HSE06 predicts that a neutral Y-site vacancy (V_Y) in a sheet of YBr3 (supercell size: 32 atoms) has an ionization energy of 8.0 eV.
r2SCAN gives Ir8Ni [Immm] an electronic density of states near the Fermi level (within about 0.4 eV) of 1.060 states/eV per atom.
PET-MAD-S 1.6 (machine-learned potential) gives Mg2Cd2HgSSe4 [Pm] a highest Γ-point phonon frequency of the simulation cell of 328.1 cm⁻¹ and a ΔE_mix vs. R3m Mg2Cd3SSe4 and R3m Mg2Hg3SSe4 of 1.283 meV per atom.
HSE06+D3(BJ) gives InGeTe [R-3m] a computed widest band gap in the vicinity of the Fermi level of 0.264 eV and a computed HOMO-LUMO gap of 0.264 eV.
PBEsol predicts that the (11-20) surface of CoPt3Cu3 [R3m] (5.3 Å film) has an average nearest-neighbour interatomic distance of 2.456 angstrom, a slab thickness between the outermost nuclei of 4.139 angstrom and a smallest interatomic separation of 2.204 angstrom.
PBEsol gives the (001) VW2 surface [I4/mmm] (13.9 Å thick film) a vacuum work function of 4.3 eV.
optPBE-vdW predicts that the (100) LaRhNiSnAs surface [P4/nmm] (12.8 Å thick film) (remark: doubtful: it includes the strain energy of another functional's geometry) has a specific surface energy of 1.0 J/m^2.
r2SCAN gives MnRhCoGa [F-43m] a V/N of 13 Å³ per atom.
LDA gives the (001) surface of BeTlBr3 [C2/m] (21.7 Å film) (remark: doubtful: it includes the strain energy of another functional's geometry) a specific surface energy of 0.1 J/m^2.
MACE-MPA-0 (machine-learned potential) gives Mg2ZnN2 [C2/m] (remark: doubtful: it relaxed to a cell whose proportions differ from the given one's by over 8%) a lowest optical phonon frequency at Γ (imaginary shown as negative) of 95.96 cm⁻¹.
HSE06 gives the (110) PbClBr surface [Pnma] (7.8 Å thick film) a computed electronic band gap of 4.3 eV.
r2SCAN predicts that Cs2PbTe2 [C2/c] has a cell length a of 11.44 angstrom, a lattice parameter b of 15.76 angstrom and a cell length c of 7.873 angstrom.
r2SCAN predicts that W substituting for Y in A-type Y2O3 [P-3m1] (1 in 18) (remark: doubtful) has a largest on-site spin moment of 1.520 μ_B.
WC predicts that Mo8Ru [I4/mmm] (remark: doubtful: it includes the strain energy of another functional's geometry) has a ΔHf of 0.1 eV atom⁻¹.
mBEEF predicts that Pb substituting for In in K2NaInBr4 [P2/m] (1 in 4) (remark: doubtful: it includes the strain energy of another functional's geometry) has a substitutional energy of 1.2 eV.
r2SCAN predicts that the (110) surface of MnRh2Ga [Fm-3m] (8.4 Å film) has a specific surface energy of 2.0 J/m^2.